We ran r²SCAN on interstitial O at the (103)[010] symmetric tilt grain boundary in C11b WSi2 (most stable interstitial site, one solute atom per 1.00 nm²) (remark: not checked against measurements) and found that its segregation energy from an interstitial site in bulk WSi2 (negative if bound) is -1.55 eV.